formula; space group; system; functional; remark; result
tetragonal AuCaAs; P4/nmm; -; PBEsol; -; "DOS within ~0.2 eV of EF 0.122 states/eV per atom; ΔE (vs. P6̄m2 phase) 115.2 meV/atom"
hexagonal PdRhAs; P6̄2m; -; PET-OMAD-S (machine-learned potential); -; K0 185 GPa
tetragonal GaHgSe₂; I4/mcm; pressurized to 4 GPa; HSE06; -; computed bandgap energy 0.0 eV
WMo2S2Se2Te2; P3m1; P3m1 order with 8% unlike pairs; LDA; doubtful: it includes the strain energy of another functional's geometry; relative energy vs. the P3m1 ordering with 0% heteroatomic pairs -1.301 meV/atom
hexagonal SrCsCO₃F; P6̄m2; -1% isotropic strain within the (112̄0) plane; PBEsol; -; me* 0.51 m_0
YAuO2; P63/mmc; -0.5% biaxial strain in the (0001) plane; PBEsol; doubtful: the run may have ended in a false, metastable or unconverged electronic or spin state; static relative permittivity 12
trigonal GeGaSbSe; P3m1; -; BLYP+D3; doubtful: it relaxed to a cell whose proportions differ from the given one's by over 8%; me* 0.19 m_0
rhombohedral Pb₄STe₃; R3m; -; MACE-MPA-0 (machine-learned potential); -; "Hill-averaged shear modulus GH 14.55 GPa; Young's modulus (Voigt–Reuss–Hill average) 36.73 GPa; elastic stiffness constant C11 45.94 GPa; elastic stiffness constant C12 14.71 GPa; elastic stiffness constant C13 19.09 GPa; elastic stiffness constant C33 34.44 GPa"